DFT results

mono-H-terminated Si(100)-(2×1) (one H bonded to each dimer atom), etch step (*Si)SiCl3 + Cl(g) → *Si• + SiCl4(g) (Cl• breaking the last Si-Si back bond; once the site has reacted with 2 HCl), 1.18 nm² supercell; rev-vdW-DF2//r2SCAN+rVV10 (remark: r2SCAN+rVV10 missed its lab check on barriers; a barrierless path may exist; its electronic state is in doubt; semilocal DFT tends to lower or remove radicals' barriers; the saddle covers only a later part of the step); transition-state energy relative to the initial state of the path 0.15 eV; overall barrier height with desorption, max(E_j − E_i) for state j after state i 0.36 eV
clean Si(001)-(2×1), reaction SiHCl(g) → SiHCl* (addition to dangling bonds; the Si atom bridges the two sites) at the two atoms of one dimer (bare Ge and bare Ge), 2.36 nm² supercell; r2SCAN+rVV10 (remark: this method missed its lab check on barriers; no saddle was found); E_act, measured from the start of the reaction coordinate 0.00 eV
α-cristobalite SiO2(101) with 2.4 OSiMe3 and 2.4 OH per nm², etch step (*O)Si(CH3)3 + HF(g) + NH3(g) → (*O)SiF(CH3)2 + CH4(g) + NH3(g) (HF replacing CH3, with NH3 as the proton's relay), 1.63 nm² cell; RPBE//r2SCAN+rVV10 (remark: r2SCAN+rVV10 missed its lab check on barriers; a higher saddle may lie on the way); activation energy from the adsorbed state 2.22 eV; E_TS − E_separated reactants 1.71 eV; backward barrier from the adsorbed product state 3.51 eV
a-Si3N4 surface bearing 4.3 NH2 groups and 4.3 NH groups per nm², reaction N-H* + WOCl4 → N-WCl4(OH)*, surface cell area 1.16 nm²; HSE06-D3(BJ)//r2SCAN+rVV10 (remark: r2SCAN+rVV10 missed its lab check on barriers; includes a surface proton's move; its edge-sharing tetrahedra may be unusually reactive; one patch of a glass that a learned potential made; other bonds change too; the slab has a lower form); activation barrier from the adsorbed state 1.30 eV
hydroxylated m-HfO2(-111) (2.3 terminal OH nm⁻², 2.3 bridging OH nm⁻²), reaction O-H* + (O)2Hf(NEtMe)2* → (O)3Hf(NEtMe)* + HNEtMe (later ligand exchange; following O-H* + Hf(NEtMe)4 → O-Hf(NEtMe)3* + HNEtMe and then O-H* + O-Hf(NEtMe)3* → (O)2Hf(NEtMe)2* + HNEtMe; the grafted Hf is bonded to three O of the surface), 1.31 nm² supercell; HSE06-D3(BJ)//r2SCAN+rVV10 (remark: r2SCAN+rVV10 missed its lab check on barriers; a lower path may exist); barrier height 1.21 eV; backward barrier from the adsorbed products 0.46 eV; overall kinetic barrier for reaction and desorption (largest cumulative climb between any state and a later one) 2.59 eV
otherwise clean Si0.25Ge0.75(001)-2×1, reaction Cl* + H* → HCl(g) (recombinative desorption) at neighbouring atoms of two dimers in one row (Si-Cl and Si-H), 2.51 nm² cell; HSE06-D3(BJ)//r2SCAN+rVV10 (remark: r2SCAN+rVV10 missed its lab check on barriers; one random arrangement of the alloy; the saddle may be that of another motion); barrier height 2.27 eV; backward barrier from the adsorbed products 0.04 eV; overall kinetic barrier for reaction and desorption (largest cumulative climb between any state and a later one) 2.59 eV